crystal & system & method & remark & result \\
\hline
amorphous phase of In-Ga-Zn-O with 1:4:1 cation stoichiometry & O atom (neighbours Ga at 1.81 Å (which has 4 O), Ga at 1.88 Å (5 O), Zn at 2.07 Å (5 O)), non-defective cell, melt-quench realization 5, spectrum broadened by 1 eV, photon energies calibrated using the experimental ZnO peak & r2SCAN with a full core hole & not checked against measurements; a learned potential made the glass & peak cross-section of the O K-edge absorption (1st of 4 peaks) 0.92 Mb; peak cross-section of the O K-edge absorption (2nd of 4 peaks) 0.96 Mb; peak cross-section of the O K-edge absorption (3rd of 4 peaks) 0.62 Mb; peak cross-section of the O K-edge absorption (4th of 4 peaks) 0.43 Mb \\
amorphous SiO2 with 4.1 OH per nm² & C atom (in a molecule with no bond to the surface; bonded to H, 2 C and Co; one of 5 alike) of intact adsorbed CoCp(CO)2, coverage 0.69 per nm² & PBEsol ΔSCF on r2SCAN+rVV10 geometries & not checked against measurements; one small patch, and a learned potential made the glass; the surface is metastable, as it has a lower form & core-level C 1s binding-energy shift (relative to C bonded to H, 2 C and Co in gaseous CoCp(CO)2) -0.65 eV \\